When S_Ni at the Σ3 (111)[11̄0] STGB in fluorite-structured NiSi₂ (one solute atom per 0.88 nm²) is calculated with DFT-r2SCAN (remark: not checked against measurements; the solute relaxes over 1 Å off that site), the E_seg at the most stable segregation site, relative to a substitutional site in bulk NiSi₂ (negative if bound) is -2.46 eV.